Computed values

Crystal	Space group	Case	Method	Result
YMn3Ga9	C2/m, monoclinic	+3% uniaxial deformation along [001], cell otherwise fixed	PBEsol	average nearest-neighbour interatomic distance 2.576 Å; min. Mn–1NN distance 2.500 Å; distance from Mn to its farthest first-shell neighbor 2.720 Å
HgBiAsSe	R3m, rhombohedral	-	HSE06	calculated E_gap 0.4 eV